Simulation summary

Within r²SCAN, an O atom (bonded to 2 In and 2 Ga; 2.89 Å from the defect) at interstitial H (charge +1; as a hydroxyl; nearest metals Ga at 2.4 Å, Ga at 2.5 Å, In at 2.7 Å, Ga at 2.9 Å and Ga at 3.0 Å) in a-In–Ga–Zn–O with cation ratio In:Ga:Zn = 2:3:1 (remark: not checked against measurements; a learned potential made the glass; without the cell's charged background, about 0.2 eV higher per unit of positive charge; with the core hole its sign may differ) is found to have an initial-state ΔBE(O 1s) vs. the O mean in the defect-free film of 0.20 eV and an O 1s binding energy shift without final-state effects, relative to the same atom in the absence of the defect of 0.24 eV.